First-principles data

alpha-quartz SiO₂, nitrogen–lithium defect pair (N_O–Liᵢ), charge -1, spin 1/2, about C1 symmetry, nucleus: Li with 3 O at 1.85 to 2.10 Å, 1 N at 1.89 Å and 1 Si at 2.51 Å, part of the defect, 2.7 Å from the atom with the most spin; HSE06 (remark: this charge is never the stable one); smallest-magnitude principal value of the ⁷Li hyperfine tensor 0.70 MHz; ⁷Li principal hyperfine coupling constant of intermediate magnitude 1.23 MHz; largest-magnitude principal value of the ⁷Li hyperfine tensor 3.46 MHz